DFT results

A15 Nb3Ga; PBE; density of states within about 0.4 eV of the Fermi energy: 1.307 states/eV per atom
B2 LuIr [#221], Va_Lu[0] center, calculated in a cell of 32 atoms; PBEsol (remark: doubtful: the average over energy may be far from the value at the Fermi level itself, and can even change the other way); density of states within about 0.4 eV of the Fermi energy: 0.345 states/eV per atom
NbW2SnS8 [P-6m2], P substituting for S (site 2 of 4), 1 in 24; GFN1-xTB (tight binding) (remark: doubtful: it relaxed to a cell whose proportions differ from the given one's by over 8%); density of states within about 0.4 eV of the Fermi energy: 0.357 states/eV per atom
W3MoSi8 [P2/m], Ge substituting for Si (site 4 of 4), 1 in 16; PBE; density of states within about 0.4 eV of the Fermi energy: 0.139 states/eV per atom